{"compound": "α-cristobalite SiO2(101) with 4.9 single silanols per nm²", "system": "reaction O-WF5* + N2H4 → O-WF4(NHNH2)* + HF (co-reactant's ligand exchange; following O-H* + WF6 → O-WF5* + HF; the grafted W is bonded to one O of the surface), 1.63 nm² cell", "method": "transition-state theory on r2SCAN+rVV10", "remark": "this method missed its lab check on barriers; a higher saddle may lie on the way; a lower path may exist; the products lie above the transition state", "lg(r/s⁻¹) per free surface site, gas → TS, 1 Torr, 200 °C": -2.6, "lg(r/s⁻¹) per free surface site, gas → TS, 1 Torr, 300 °C": -2.6, "lg(r/s⁻¹) per free surface site, gas → TS, 1 Torr, 400 °C": -2.5, "log₁₀ of the first-order rate constant for reaction from the adsorbed state, in s⁻¹, at 100 °C": -3.7, "log₁₀ of the first-order rate constant for reaction from the adsorbed state, in s⁻¹, at 200 °C": -0.7, "log₁₀ of the first-order rate constant for reaction from the adsorbed state, in s⁻¹, at 300 °C": 1.3}
{"compound": "H-terminated Ge(111) (one H per surface Ge atom)", "system": "etch step (*Ge)Ge(OH)3 + HF(g) → *GeH + GeF(OH)3(g) (HF breaking the last Ge-Ge back bond), supercell cross-section 1.25 nm²", "method": "transition-state theory on r2SCAN+rVV10", "remark": "this method missed its lab check on barriers", "common logarithm of the rate in s⁻¹ per empty site for crossing the barrier from the gas at 1 Torr and 25 °C": -18.9, "common logarithm of the rate in s⁻¹ per empty site for crossing the barrier from the gas at 1 Torr and 250 °C": -10.0, "common logarithm of the rate in s⁻¹ per empty site for crossing the barrier from the gas at 1 Torr and 600 °C": -5.2, "base-10 logarithm of the first-order rate constant in s⁻¹ for reaction of the adsorbed reactant at 25 °C": -18.1, "base-10 logarithm of the first-order rate constant in s⁻¹ for reaction of the adsorbed reactant at 250 °C": -5.0, "base-10 logarithm of the first-order rate constant in s⁻¹ for reaction of the adsorbed reactant at 600 °C": 2.0}